Computed values

r2SCAN gives orthorhombic Ru$_{2}$O$_{5}$ in Pbcm, orthorhombic an energy of formation of -1.03 eV/atom.
r2SCAN+rVV10 gives rhombohedral MgAl$_{2}$(CN$_{2}$)$_{4}$ in R$\bar{3}$m, rhombohedral an energy of formation of -0.52 eV/atom.
r2SCAN+rVV10 gives monoclinic BaY$_{2}$Mo$_{4}$O$_{16}$ in C2/c, monoclinic an energy of formation of -2.78 eV/atom.
r2SCAN gives TiGe3N5 in P3m1 an energy of formation of -0.47 eV/atom.